Computed values

HgZnO2 [I-42d], (110) surface, 5.3 Å film by r2SCAN => mean nearest-neighbour distance 1.914 Å, extent of the slab's atomic coordinates along the surface normal 4.469 Å, shortest interatomic distance d_min 1.831 Å
holmium sesquioxide [P3̄m1, no. 164] by r2SCAN (remark: not the ground state) => enthalpy of formation -3.90 eV per atom [lab value: Ho2O3 (C-type, Ia-3): formation enthalpy -1880.7 kJ/mol (298 K)]
Nb2In5 [P4/mbm] by r2SCAN => electronic DOS in a window of about ±0.4 eV centered on the Fermi energy 0.412 states/eV per atom
Hf₅Zn₃ [P4/mmm, no. 123] by MACE-MPA-0 (machine-learned potential) => bulk modulus K 113 GPa
ordered Ba₀.₈Ca₀.₂Te [R3̄m, no. 166] by r2SCAN => atomic volume 41.6 A^3/atom
ilmenite-type ZnTiO3 [R-3], (10-11) surface, 8.4 Å film by r2SCAN => ionization potential 6.92 eV
CaPt₄Ag [F4̄3m, no. 216], neutral H in an interstitial position, 24-atom supercell, elemental reference states by BLYP (remark: doubtful: it includes the strain energy of another functional's geometry) => defect formation enthalpy ΔH_f 0.80 eV
LaAlB₂O₆ [R3̄, no. 148] by PBEsol => bulk modulus K 160 GPa
ordered Hf₀.₅Ti₀.₅Se₂ [P2/m, no. 10], Ti-site vanadium, 1/4 substitution by MACE-MPA-0 (machine-learned potential) (remark: doubtful: it includes the strain energy of another functional's geometry) => energy of substitution 1.51 eV
ScNbB3 [Cmcm], (001) surface, 6.2 Å film by r2SCAN+D3(BJ) => electron work function 3.70 eV
(001) Ti₃Ga₂N surface [P4₁32, no. 213], 8.5 Å thick film by PBEsol => electron work function 3.81 eV
Tl₂Pb₂Se₃ [P1̄, no. 2] by PBEsol => a-axis length 4.302 Å, b lattice parameter 6.736 Å, cell length c 7.500 Å